1. SiO₂/Si(001) stack (structure 2), mean line of the regular Si atoms inside the amorphous SiO2 in a stack: HSE06 ΔSCF (remark: one small model of the interface; the frozen core made Si's shifts 12% too large in test molecules; includes this model's interface dipole) Si 2p binding energy shift relative to the average inside the Si layer 4.08 eV